Calculated properties

Task: estimate the r²SCAN result for Ag2Ca7Pd2 (Imm2, No. 44).
Answer: formation energy -0.39 eV atom⁻¹

Q: What does r²SCAN give for Cu2(OH)3Cl (P21/c)?
A: The formation energy is -0.92 eV atom⁻¹.
Measurements on Cu4Cl2(OH)6 (atacamite, Pnma) find a formation enthalpy of -396.2 kcal/mol, or -0.9545 eV/atom.

Q: What does r²SCAN give for C2Ga2Mo3Ta (P3m1, No. 156)?
A: The formation energy is -0.23 eV atom⁻¹.

Q: What does r²SCAN give for InSc2Zn2 (P4/mbm, No. 127)?
A: The formation energy is -0.46 eV atom⁻¹.

Q: What does r²SCAN give for Y7Pd2Se2 (Imm2)?
A: The formation energy is -1.07 eV atom⁻¹.

Q: What does r²SCAN give for Co2Ge4Y3 (C2/m, No. 12)?
A: The formation energy is -0.66 eV atom⁻¹.

Q: What does r2SCAN+U give for AcNiO6Rh (P312, No. 149)?
A: The formation energy is -1.66 eV atom⁻¹.

Task: estimate the r²SCAN result for P6Pu5U (C2/m, No. 12).
Answer: formation energy -1.50 eV atom⁻¹

Q: What does r²SCAN give for Pd14PtZn (Amm2)?
A: The formation energy is -0.08 eV atom⁻¹.

Task: estimate the r²SCAN result for Ir3PdTi4 (Pmma, No. 51).
Answer: formation energy -0.83 eV atom⁻¹

Task: estimate the r2SCAN+rVV10 result for Br2Cl2Ga2I4Pd (C2/m, No. 12).
Answer: formation energy -0.75 eV atom⁻¹

Q: What does r2SCAN+U+rVV10 give for Cl8Co2Rh (C2/m, No. 12)?
A: The formation energy is -0.85 eV atom⁻¹.

Q: What does r²SCAN give for FeInIrZr (F-43m, No. 216)?
A: The formation energy is -0.40 eV atom⁻¹.

Task: estimate the r2SCAN+rVV10 result for Cs2Se3Ti (C2/m, No. 12).
Answer: formation energy -1.49 eV atom⁻¹

Task: estimate the r²SCAN result for MgPdSn2Sr (P4/nmm, No. 129).
Answer: formation energy -0.65 eV atom⁻¹

Q: What does r²SCAN give for La4FeAu (C2/c)?
A: The formation energy is -0.21 eV atom⁻¹.

Task: estimate the r2SCAN+rVV10 result for CuHTe (P-1, No. 2).
Answer: formation energy -0.03 eV atom⁻¹

Task: estimate the r²SCAN result for PdSb2Tb (P4/nmm, No. 129).
Answer: formation energy -0.89 eV atom⁻¹

Task: estimate the r²SCAN result for Mg2Ni2RuZn5 (P4/mbm, No. 127).
Answer: formation energy -0.19 eV atom⁻¹

Task: estimate the r2SCAN+rVV10 result for Sb2SeY3 (P-3m1, No. 164).
Answer: formation energy -1.62 eV atom⁻¹

Q: What does r2SCAN+U give for CrTaO4 (P21/c)?
A: The formation energy is -2.86 eV atom⁻¹.

Q: What does r2SCAN+rVV10 give for GeI6SrTl2 (R3, No. 146)?
A: The formation energy is -0.90 eV atom⁻¹.

Task: estimate the r2SCAN+rVV10 result for As3LaY2 (Immm, No. 71).
Answer: formation energy -1.81 eV atom⁻¹

Q: What does r2SCAN+U give for F6KTiV (C2/c, No. 15)?
A: The formation energy is -3.32 eV atom⁻¹.